When a neutral C interstitial in ZrOsAs in P31m (27-atom cell, from the pure elements) is calculated with r2SCAN, the formation enthalpy is 0.95 eV.
We ran HSE06 on a nitrogen substitutional on oxygen (NO) (site 2 of 6) in LaTiNbO6 in C2 (sublattice concentration 1/24) and found that its calculated width of the largest electronic gap close to EF is 2.352 eV, its calculated energy gap between occupied and unoccupied states is 1.988 eV, its total spin moment per cell is 1 Bohr magnetons and its highest spin magnetic moment among all atomic sites is 0.667 Bohr magnetons.